Simulation summary

| Crystal | System | Theory | Remark | Result |
|---|---|---|---|---|
| reaction CH3* → CH2* + H* on Al-terminated θ-CuAl2(001) precovered with 8.2 CH3 per nm² | simulation cell of 1.46 nm² in the surface plane | harmonic transition-state theory on RPBE//rev-vdW-DF2 | the surface itself rearranges; the layer rearranges into a higher form than its reference, and a lower one may exist | log10 k_fwd (s⁻¹) at 200 °C -3.9; log10 k_fwd (s⁻¹) at 300 °C -1.0; log10 k_fwd (s⁻¹) at 400 °C 1.1; log10 of the site-normalized backward rate constant in s⁻¹ at unit coverages, 300 °C 0.0 |
| the gas-phase dissociative electron attachment e⁻ + RhH(PF3)2 → RhH(PF3) + PF3⁻ | - | r²SCAN-D4//ωB97X-D3(BJ) | not checked against measurements | 0 K thermochemical threshold energy 1.86 eV |
| Ir(111), with a quarter layer of O in fcc hollows (2×2) | intact adsorbed WF6, coverage 0.98 per nm² | r²SCAN on r²SCAN+rVV10 geometries | partly dissociated, with a bond stretched by over 18%; a bond of the surface opens | electron work function (EWF) with adsorbate 7.09 eV |
| Br in place of one Pd atom 1.9 Å below the Pd(100) surface | Br relaxes off the site | rev-vdW-DF2 | this method missed its lab check on pure metals; metastable, as the impurity lies over 1 eV lower away from the site | E_sub (Br from HBr(g) − ½H₂(g), Pd to Pd(s)) 1.07 eV; energy of segregation from the corresponding site 3.9 Å deep to this site (negative if favorable) -0.25 eV |